{"compound": "potassium monophosphide", "space_group": "P2_12_12_1, #19", "method": "r²SCAN+rVV10 and r²SCAN", "dominant Raman mode frequency [cm^-1]": 143, "area percentage of the strongest Raman peak": 21, "differential Raman cross section per unit volume of the strongest line [×10⁻⁹ per cm per sr]": 150, "total Raman scattering efficiency S [×10⁻⁹ per cm per sr]": 750, "average electronic dielectric constant": 5.71}
{"compound": "C9H6N12S4Zn4", "space_group": "R3m, #160", "method": "r²SCAN+rVV10 and r²SCAN", "dominant Raman mode frequency [cm^-1]": 76, "area percentage of the strongest Raman peak": 12, "differential Raman cross section per unit volume of the strongest line [×10⁻⁹ per cm per sr]": 100, "total Raman scattering efficiency S [×10⁻⁹ per cm per sr]": 880, "average electronic dielectric constant": 3.19}
{"compound": "ZnSnP2", "space_group": "P-4m2", "method": "r2SCAN", "dominant Raman mode frequency [cm^-1]": 336, "area percentage of the strongest Raman peak": 46, "differential Raman cross section per unit volume of the strongest line [×10⁻⁹ per cm per sr]": 9000, "total Raman scattering efficiency S [×10⁻⁹ per cm per sr]": 20000, "average electronic dielectric constant": 10.66, "expt.": "ZnSnP2 (sphalerite, F-43m): electronic permittivity 8.3"}
{"compound": "Ca2BeSi2O7", "space_group": "P-421m", "method": "r2SCAN", "dominant Raman mode frequency [cm^-1]": 911, "area percentage of the strongest Raman peak": 35, "differential Raman cross section per unit volume of the strongest line [×10⁻⁹ per cm per sr]": 28, "total Raman scattering efficiency S [×10⁻⁹ per cm per sr]": 80, "average electronic dielectric constant": 2.85}
{"compound": "Bi12SnO20", "space_group": "I23, #197", "method": "r2SCAN", "dominant Raman mode frequency [cm^-1]": 317, "area percentage of the strongest Raman peak": 25, "differential Raman cross section per unit volume of the strongest line [×10⁻⁹ per cm per sr]": 860, "total Raman scattering efficiency S [×10⁻⁹ per cm per sr]": 3500, "average electronic dielectric constant": 5.72}
{"compound": "barium calcium tungstate", "space_group": "C2/m, #12", "method": "r2SCAN", "dominant Raman mode frequency [cm^-1]": 830, "area percentage of the strongest Raman peak": 28, "differential Raman cross section per unit volume of the strongest line [×10⁻⁹ per cm per sr]": 140, "total Raman scattering efficiency S [×10⁻⁹ per cm per sr]": 510, "average electronic dielectric constant": 4.17}
{"compound": "CuAlTeSe", "space_group": "Cc, #9", "method": "r2SCAN", "dominant Raman mode frequency [cm^-1]": 163, "area percentage of the strongest Raman peak": 55, "differential Raman cross section per unit volume of the strongest line [×10⁻⁹ per cm per sr]": 3100, "total Raman scattering efficiency S [×10⁻⁹ per cm per sr]": 5600, "average electronic dielectric constant": 7.87}
{"compound": "SnGeSiO6", "space_group": "P312", "method": "r2SCAN", "dominant Raman mode frequency [cm^-1]": 508, "area percentage of the strongest Raman peak": 35, "differential Raman cross section per unit volume of the strongest line [×10⁻⁹ per cm per sr]": 58, "total Raman scattering efficiency S [×10⁻⁹ per cm per sr]": 160, "average electronic dielectric constant": 3.84}